{"compound": "near-interface C interstitial in Si4O5N2/Si(001)", "system": "0.7 Å into the Si from interface 2, bonded to 1 H + 3 Si at charge +2, bonded to 3 Si at charge -2, Fermi level at the VBM of Si, against graphite", "method": "HSE06 hybrid DFT", "remark": "one site in one model; includes a wider rearrangement of the stack; its rebonding leaves an atom further out short of a bond; not converged with the cell's size; not checked against measurements", "formation energy (charge -2) [eV]": 4.94}
{"compound": "zinc-blende GeSi", "system": "Sr_Si, ordered structural model, 1×10²⁰ neutral defects per cm³, strontium displaced from the lattice site on relaxation, like an interstitial with an adjacent vacancy", "method": "HSE06 (partly with r²SCAN force constants) + T-matrix and Boltzmann transport", "remark": "the same calculation in r2SCAN missed its lab check; rough, as its electronic state depends on the k-points; the real, disordered material conducts heat much less well; rough, as an atom is too loosely held to be harmonic", "lattice thermal conductivity at 300 K (with only the defect's mass change) [W/(m K)]": 79.3, "lattice thermal conductivity at 300 K (with only the defect's force-constant change) [W/(m K)]": 30.1}
{"compound": "decomposition of adsorbed MoBr4 to adsorbed MoBr3 and adsorbed Br on the silicon-terminated (10-11) face of hexagonal MoSi2", "method": "rev-vdW-DF2", "remark": "the surface itself rearranges; it probably has a faster way to split", "Mo-Br distance in the transition state (breaking bond) [Å]": 3.58, "magnitude of the transition state's imaginary frequency (rigid slab) [cm-1]": 26, "net Bader charge on the adsorbate in the transition state [e]": -1.30, "zero-point correction to the forward barrier [eV]": -0.01}
{"compound": "Al(hfac) adsorbed on Al/Cu-terminated θ-CuAl2(101)", "system": "hfac: hexafluoroacetylacetonate", "method": "r²SCAN+rVV10//rev-vdW-DF2", "remark": "the same calculation in rev-vdW-DF2 missed its lab check", "formation energy (against Al(s), H2O(g), CH4(g), HF(g) and H2(g)) [eV]": 7.61}
{"compound": "α-Al2O3", "space_group": "R-3c", "system": "Ge on Al's site next to Zn on Al's site, in its lowest form at each charge", "method": "DD-r²SCAN", "remark": "its two charges lie on unlike sites or axes; not checked against measurements", "transition level above valence band (+1/0) [eV]": 1.15, "pressure coefficient of the transition level's height above the valence band (+1/0) [meV/GPa]": 4, "pressure coefficient of the transition level's depth below the conduction band (+1/0) [meV/GPa]": 47}
{"compound": "Sc-substituted polar orthorhombic ZrO2 with Sc on 12.5% of cation sites and 3.12% of the O sites vacant to compensate it", "system": "(111)-oriented film, ε = 0% (biaxial), one Zr28Sc4O62 special quasirandom structure, monodomain, x1 along the long cell axis, x3 along P referenced to fluorite", "method": "DFT (PBEsol)", "remark": "not checked against measurements", "elastic constant C11 [GPa]": 299, "elastic constant C22 [GPa]": 372, "elastic constant C33 [GPa]": 382, "elastic constant C23 [GPa]": 129, "elastic constant C13 [GPa]": 99, "elastic constant C12 [GPa]": 133}
{"compound": "IrF* on Ir(100)", "method": "rev-vdW-DF2", "shortest bond from adsorbate Ir to surface Ir [Å]": 2.55, "Ir-F bond length within the adsorbate [Å]": 1.86}
{"compound": "monoclinic HfO2", "space_group": "P21/c", "system": "N_O-Cu_i associate, charge +1, spin 1/2, on the O site with 3 Hf at a mean 2.08 Å, about C1 symmetry, nucleus: Hf with 6 O at 2.03 to 2.31 Å and 1 N at 2.09 Å, 3.19 Å from the atom with the most spin", "method": "r²SCAN on HSE06 geometries", "remark": "hardly checked against measurements for such a metal; the isotropic part lacks core polarization", "isotropic ¹⁷⁷Hf hyperfine coupling a [MHz]": -7.04, "axial ¹⁷⁷Hf hyperfine coupling b (A∥ = a + 2b) [MHz]": 0.30}
{"compound": "reaction Ru(EtCp)2* → Ru(cyclo[C(CHCH3)CHCHCHCH])(EtCp)* + H* on Al-terminated RuAl(100) precovered with 22.3 Ru per nm²", "system": "periodic surface cell of 1.61 square nanometres", "method": "rev-vdW-DF2", "remark": "this method missed its lab check on clean surfaces' barriers; an adsorbate's ring lies on the surface, and has nearly left its metal; it may split as it lands; the search may have missed a lower arrangement of the layer", "activation barrier from the adsorbed reactant [eV]": 0.10}
{"compound": "2H-MoS2", "space_group": "P63/mmc", "system": "Ti on Mo's site next to interstitial H, 2H polytype, at the measured lattice, charge -1, Cs symmetry, local vibrational mode: the 2nd highest of 3, a bend or wag of H across its bond to S", "method": "r2SCAN meta-GGA", "remark": "the structure may be metastable in r2SCAN", "share of the mode's kinetic energy (on the defect's H)": 0.78, "share of the mode's kinetic energy (on an S 1.35 Å from the defect's H)": 0.18, "share of the mode's kinetic energy (on a nearby Ti)": 0.03, "angle of the motion from the c axis (for the defect's H) [degrees]": 76}
{"compound": "wurtzite AlN", "space_group": "P63mc", "system": "Li_Al-Si_Al associate, charge 0, spin 1/2, about C1 symmetry, nucleus: Li with 4 N at 1.93 to 2.36 Å, part of the defect, 2.36 Å from the atom with the most spin", "method": "HSE06 hybrid DFT", "isotropic ⁷Li hyperfine coupling a [MHz]": -7.30, "axial ⁷Li hyperfine coupling b (A∥ = a + 2b) [MHz]": 2.65, "quadrupole coupling eQVzz/h of ⁷Li [MHz]": -0.39, "field-gradient asymmetry η": 0.21, "net spin on the atom (in its Voronoi cell) [electrons]": 0.020, "net s spin on the atom (in its PAW sphere) [electrons]": -0.001}
{"compound": "a 5-atom Sn cluster on bare C54-TiSi2(001)", "method": "r²SCAN+rVV10", "remark": "the thin slab distorts; the surface is metastable, as it has a lower form; this method missed its lab check; reactions weren't searched for, so a lower one may exist", "energy of a form that breaks surface bonds, relative to the lowest intact form [eV]": -0.17}
{"compound": "surface reaction cyclo[CCH2CH2CHCCHCH2CH](ads) → cyclo[CCHCH2CHCCHCH2CH](ads) + H(ads) on Pt(111)", "method": "rev-vdW-DF2", "C-H distance in the transition state (breaking bond) [Å]": 1.58, "magnitude of the transition state's imaginary frequency (rigid slab) [cm-1]": 787, "net Bader charge on the adsorbate in the transition state [e]": 0.05, "zero-point correction to the forward barrier [eV]": -0.14}
{"compound": "interstitial H in amorphous In-Hf-Zn oxide (In:Hf:Zn = 3:1:2)", "system": "145-atom sample no. 1", "method": "HSE06 + transition-state theory with r²SCAN prefactors", "remark": "a learned potential made the glass; the activation energy is too high, to judge by measurements on In-Ga-Zn oxides", "activation energy of the defect's diffusivity (charge +1, 100 to 400 °C) [eV]": 1.11, "log10 of the diffusivity's Arrhenius prefactor in cm²/s (charge +1, 100 to 400 °C)": -1.9}
{"compound": "zinc-blende SiC", "system": "Sn_C, charge state +2, 2 unpaired electrons, free-carrier scattering neglected, defect concentration 1 × 10²⁰ cm⁻³", "method": "HSE06 (partly with r²SCAN force constants) + T-matrix and Boltzmann transport", "remark": "the same calculation in r2SCAN missed its lab check on dopants that give free carriers; the defect's scattering is probably a little low; leaves out scattering by the defect's spin or reorientation; may not be converged in the phonon mesh; rough, as its electronic state depends on the k-points", "lattice thermal conductivity at 200 K [W/(m K)]": 188, "lattice thermal conductivity at 400 K [W/(m K)]": 129, "lattice thermal conductivity at 600 K [W/(m K)]": 100}
{"compound": "cubic GaAs", "system": "Ti_i, charge state +1, 3 unpaired electrons, free-carrier scattering neglected, defect concentration 1 × 10²⁰ cm⁻³", "method": "r²SCAN + T-matrix and Boltzmann transport", "remark": "this method missed its lab check on dopants that give free carriers; the defect's scattering is probably a little low; leaves out scattering by the defect's spin or reorientation", "lattice thermal conductivity at 200 K [W/(m K)]": 40.0, "lattice thermal conductivity at 400 K [W/(m K)]": 21.8, "lattice thermal conductivity at 600 K [W/(m K)]": 15.0}
{"compound": "Al7BN8", "space_group": "Cm", "system": "Ta_i, alloy with an ordered atomic arrangement", "method": "r2SCAN meta-GGA", "remark": "the guest may have taken a host atom's site", "Bader charge of the Ta atom (defect charge +3) [e]": 2.40, "Bader charge of the Ta atom (defect charge +2) [e]": 2.08}
{"compound": "atomic H adsorbed on Ni-terminated δ-Ni2Si(100) (axes b < a < c) precovered with 1.9 Cl per nm²", "system": "1.05 nm² cell", "method": "rev-vdW-DF2", "net Bader charge on the adsorbate [e]": -0.20, "work function change on adsorption [eV]": 0.04, "highest harmonic wavenumber of the adsorbate [cm-1]": 1362}
{"compound": "N2(ads) on CH2CHCH2-precovered Rh(111) with a CH2CHCH2 areal density of 3.0 × 10^14 cm⁻²", "system": "periodic surface cell of 1.01 square nanometres", "method": "rev-vdW-DF2", "net Bader charge on the adsorbate [e]": -0.25, "work function change on adsorption [eV]": 0.22, "highest harmonic wavenumber of the adsorbate [cm-1]": 2109}
{"compound": "an As dangling bond (backed by one As, one Ga and one In) near the interface of Al2O3 on As-terminated In0.5Ga0.5As(001)", "system": "1.4 Å into the In0.5Ga0.5As from interface 2, the lower As-terminated (001) face of In0.5Ga0.5As against Al2O3, total charge 0, reaction: among the atoms of As-Cl + H2O, a step that breaks As-Cl, Al-O, Al-O and O-H and forms As-O, O-H, O-Al, Al-Cl and Al-O", "method": "r2SCAN meta-GGA", "remark": "one path at one site in one model; an end point may not be fully relaxed; not checked against measurements", "energy of the final state relative to the neutral passivated site alone and H2O in the gas [eV]": 0.68}
{"compound": "beta-Ga2O3", "space_group": "C2/m", "system": "Rh_Ga, octahedral Ga position, charge q = 0, defect density 1e20 cm⁻³, isotropic average", "method": "HSE06 (partly with r²SCAN force constants) + T-matrix and Boltzmann transport", "remark": "the same calculation in r2SCAN missed its lab check; probably a little high, from the phonon mesh", "reduction of the lattice thermal conductivity at 300 K [%]": 2.9, "added thermal resistivity at 300 K [m K/kW]": 1.9}
{"compound": "Si-terminated bare CoSi2(111) surface (outermost trilayer Si-Co-Si)", "system": "surface Co atom (bonded to 7 Si, and to P of the adsorbate; 2.0 Å below the adsorbate-free surface's top heavy atom) beside reacted PCl3 (split into P (on Co and Si), 2 × Cl (on Si) and Cl (on Co and Si)), at a coverage of 0.91/nm²", "method": "RPBE ΔSCF on r²SCAN+rVV10 geometries", "remark": "its lab check passed, but had no case like this; other products may be lower", "core-level Co 2p3/2 binding-energy shift (relative to the substrate's own line) [eV]": -0.08}
{"compound": "amorphous Ga-Zn oxide (Ga:Zn = 5:1)", "system": "Ga atom (bonded to 4 O; 3.89 Å from the defect) at interstitial H (charge -1; as H on metal; nearest metals Ga at 1.6 Å, Ga at 2.6 Å, Ga at 2.7 Å, Ga at 2.8 Å and Zn at 2.9 Å)", "method": "r2SCAN meta-GGA", "remark": "such values missed their lab check; a learned potential made the glass; usually not the lowest form at this charge", "quadrupole coupling C_Q of ⁷¹Ga [MHz]": 10.1, "field-gradient asymmetry η": 0.12}
{"compound": "V_O+H complex in a-GaSnO with Ga:Sn = 1:1", "system": "q = 0, H–Ga = 1.55 Å, H–Sn = 2.33 Å, nearest O at 2.31 Å from H", "method": "r2SCAN meta-GGA", "remark": "a learned potential made the glass", "Bader charge of H [e]": -0.42}
{"compound": "bare Cu2O(111)", "system": "N atom (in C6H16NSi; bonded to 2 C and Si, and to Cu of the surface) of reacted SiH3(NiPr2) (split into C6H16NSi (on Cu and O) and H (on Cu)), coverage 0.81 per nm²", "method": "r²SCAN+rVV10", "remark": "another termination may be more stable; the surface is metastable, as it has a lower form; includes a rearrangement of the slab; other products may be lower", "shortest bond length N-C [Å]": 1.52, "longest bond length N-C [Å]": 1.53, "bond length N-Si [Å]": 1.80, "bond length N-Cu (to the surface) [Å]": 1.99, "height above the adsorbate-free surface's top heavy atom [Å]": 1.6}
{"compound": "rock-salt MgO", "system": "C_O, N↑ − N↓ equivalent to 3 μB at q = +1 and 2 μB at q = 0", "method": "DD-r²SCAN + one-dimensional multiphonon theory with HSE06 coupling", "remark": "the carrier changes its orbital on the way; such values missed their lab check badly, and real capture can be far faster", "direct multiphonon capture cross-section at 300 K (hole capture at charge 0) [cm²]": 8.8e-24}
{"compound": "wurtzite AlN alloyed with Sr and Ge at 4.17% and 4.17% of the cation sites, respectively", "system": "σ = 0, Al44Sr2Ge2N48 SQS (one configuration), homogeneous P reversal, wurtzite → h-BN-like → inverted wurtzite", "method": "HSE06 on r²SCAN+rVV10 geometries", "theoretical band gap (at the transition state) [eV]": 3.63}
{"compound": "amorphous InGaZnO_x (In/Ga/Zn molar ratio 2/1/3)", "system": "O atom (neighbours Zn at 2.10 Å (which has 5 O), In at 2.19 Å (5 O), In at 2.21 Å (5 O), In at 2.48 Å (6 O), In at 2.53 Å (6 O)), no defects, quench #7", "method": "HSE06 ΔSCF on r²SCAN geometries", "remark": "not checked against measurements; a learned potential made the glass", "core-level O 1s binding-energy shift (relative to its element's mean in the defect-free film) [eV]": -0.09}
{"compound": "bixbyite In2O3", "space_group": "Ia-3", "system": "Al on In's site next to W on In's site, charge +3, on the In site with 6 O at 2.13 to 2.23 Å, atom: W with 6 O at 1.85 to 2.11 Å, part of the defect", "method": "r²SCAN ΔSCF", "remark": "such values missed their lab check, which had only other elements", "core-level W 4f binding-energy shift (relative to W on In's site at charge +3) [eV]": -0.13, "initial-state part of the W 4f shift (relative to W on In's site at charge +3) [eV]": -0.14, "final-state (screening) part of the W 4f shift (relative to W on In's site at charge +3) [eV]": 0.01}
{"compound": "Al(C2H5)F2 adsorbed on Al-terminated D023-ZrAl3(110)", "method": "r²SCAN+rVV10//rev-vdW-DF2", "remark": "the same calculation in rev-vdW-DF2 missed its lab check", "adsorption energy (negative if bound) [eV]": -2.33, "formation energy (against Al(s), CH4(g), HF(g) and H2(g)) [eV]": -3.45}
{"compound": "gas-phase dissociative electron attachment e⁻ + Si(SiMe3)Cl3 → SiCl3⁻ + SiMe3", "method": "CCSD(T)//ωB97X-D3(BJ)", "remark": "not checked against measurements", "thermochemical threshold energy at 0 K [eV]": 0.70}
{"compound": "reaction HN(CH3)2* → N(CH3)2* + H* on Al-terminated γ-TiAl(110) precovered with 17.5 Al per nm²", "system": "periodic surface cell of 1.37 square nanometres", "method": "r²SCAN+rVV10//rev-vdW-DF2", "remark": "the same calculation in rev-vdW-DF2 missed its lab check on clean surfaces' barriers; the slab's lower magnetic state isn't used", "activation barrier from the adsorbed reactant [eV]": 0.94, "reverse activation barrier from the separately adsorbed products [eV]": 1.36, "energy of the transition state relative to the gas-phase reactant [eV]": -0.28, "energy of the transition state less that on the clean surface, both relative to the gas [eV]": -0.21}